r²SCAN with HSE06 band edges predicts that BAs(110) with a Cu overlayer (remark: this method failed a lab check: a barrier's change between two contacts on one III–V crystal; this method failed a lab check: a barrier's change between two nitrides or other such compounds on Si or Ge) has an electron barrier of 1.46 eV and a hole barrier of 0.302 eV.
r²SCAN+rVV10 with HSE06 band edges predicts that the cubic Al(100)/rhombohedral Ca2PI(10-14) interface, fit 4 (remark: this method failed a lab check: a barrier's change between two metals on one substrate) has an electron barrier of 1.01 eV and a hole barrier of 1.32 eV.
r²SCAN+rVV10 with HSE06 band edges gives the interface between TiAl(101) and LiYF4(101) an electron barrier of 3.21 eV.
r²SCAN with HSE06 band edges gives α-FeSi2 on ZnTe(001) (remark: this method failed a lab check: a barrier's change between two contacts on one III–V crystal; this method failed a lab check: a barrier's change between two nitrides or other such compounds on Si or Ge) an electron barrier of 1.19 eV and a hole barrier of 0.768 eV.
r²SCAN+rVV10 with HSE06 band edges predicts that the orthorhombic Ni2Si(100)/cubic Li3Sb(100) interface (remark: this method failed a lab check: a barrier's change between two metals on one substrate) has an electron barrier of 1.00 eV and a hole barrier of 0.0259 eV.
r²SCAN+rVV10 with HSE06 band edges predicts that the cubic Ta(100)/cubic MgS(100) interface (remark: this method failed a lab check: a barrier's change between two metals on one substrate) has an electron barrier of 0.0108 eV and a hole barrier of 3.82 eV.
r²SCAN+rVV10 with HSE06 band edges predicts that the tetragonal MnPt(110)/cubic ThO2(110) interface (remark: this method failed a lab check: a barrier's change between two metals on one substrate) has an electron barrier of 2.36 eV and a hole barrier of 3.67 eV.
r²SCAN+rVV10 with HSE06 band edges predicts that Fm-3m Ag(110) on Pm-3m Sr3BiN(110) (remark: this method failed a lab check: a barrier's change between two metals on one substrate) has an electron barrier of 0.440 eV.
r²SCAN+rVV10 with HSE06 band edges predicts that Pd(111) on TiO2-ended SrTiO3(001) (cubic perovskite structure) has an electron barrier of 0.856 eV.
r²SCAN with HSE06 band edges predicts that Si(111) with a Hf3Si2 overlayer has an electron barrier of 0.406 eV and a hole barrier of 0.713 eV.
r²SCAN+rVV10 with HSE06 band edges predicts that the orthorhombic CrB(021)/rhombohedral Ga2O3(0001) interface (remark: this method failed a lab check: a barrier's change between two metals on one substrate) has an electron barrier of 0.829 eV and a hole barrier of 3.81 eV.
r²SCAN+rVV10 with HSE06 band edges predicts that the hexagonal TaB2(10-11)/orthorhombic GeS(100) interface (remark: this method failed a lab check: a barrier's change between two metals on one substrate) has an electron barrier of 0.777 eV and a hole barrier of 0.912 eV.
r²SCAN with HSE06 band edges gives BAs(001) with a Pd2Si overlayer (remark: this method failed a lab check: a barrier's change between two contacts on one III–V crystal; this method failed a lab check: a barrier's change between two nitrides or other such compounds on Si or Ge) an electron barrier of 1.54 eV and a hole barrier of 0.221 eV.
r²SCAN with HSE06 band edges gives InAs(110) with a Zn overlayer (remark: this method failed a lab check: a barrier's change between two contacts on one III–V crystal; this method failed a lab check: a barrier's change between two nitrides or other such compounds on Si or Ge) an electron barrier of -0.238 eV and a hole barrier of 0.487 eV.
r²SCAN+rVV10 with HSE06 band edges gives the monoclinic NbAs2(10-1)/cubic CaTe(100) interface (remark: this method failed a lab check: a barrier's change between two metals on one substrate) an electron barrier of 1.65 eV and a hole barrier of 0.376 eV.
r²SCAN+rVV10 with HSE06 band edges gives the hexagonal Ti3AlC2(0001)/orthorhombic LaYO3(110) interface (remark: this method failed a lab check: a barrier's change between two metals on one substrate) an electron barrier of 1.78 eV and a hole barrier of 4.57 eV.
r²SCAN+rVV10 with HSE06 band edges predicts that P213 CoSi(111) on Fm-3m K2Se(111) (remark: this method failed a lab check: a barrier's change between two metals on one substrate) has an electron barrier of 1.31 eV and a hole barrier of 1.65 eV.
r²SCAN+rVV10 with HSE06 band edges gives the interface between Pd(001) and ZnO(10−10) an electron barrier of 0.654 eV. In the lab, Pd on ZnO shows a Schottky barrier for electrons of 0.68 eV (300 K, n-type).
r²SCAN with HSE06 band edges gives AlSb(001) with an AuAl2 overlayer (remark: this method failed a lab check: a barrier's change between two contacts on one III–V crystal; this method failed a lab check: a barrier's change between two nitrides or other such compounds on Si or Ge) an electron barrier of 0.932 eV and a hole barrier of 0.639 eV.
r²SCAN with HSE06 band edges predicts that GaSb(100) with a Ru overlayer (remark: this method failed a lab check: a barrier's change between two contacts on one III–V crystal; this method failed a lab check: a barrier's change between two nitrides or other such compounds on Si or Ge) has an electron barrier of 0.413 eV and a hole barrier of 0.124 eV.
r²SCAN+rVV10 with HSE06 band edges predicts that P63/mmc Ta2AlC(0001) on F-43m CdS(111)A (remark: this method failed a lab check: a barrier's change between two metals on one substrate) has an electron barrier of 0.131 eV and a hole barrier of 1.98 eV.
r²SCAN+rVV10 with HSE06 band edges predicts that the tetragonal Ir3Si(001)/cubic Lu2O3(100) interface (remark: this method failed a lab check: a barrier's change between two metals on one substrate) has an electron barrier of 2.36 eV and a hole barrier of 3.35 eV.
r²SCAN+rVV10 with HSE06 band edges predicts that the cubic Al(110)/tetragonal Ag2BaGeS4(100) interface (remark: this method failed a lab check: a barrier's change between two metals on one substrate) has an electron barrier of 0.911 eV and a hole barrier of 0.715 eV.
r²SCAN with HSE06 band edges predicts that Er5Si3 on SiGe(001) (remark: 4f levels left out) has an electron barrier of 0.359 eV and a hole barrier of 0.675 eV.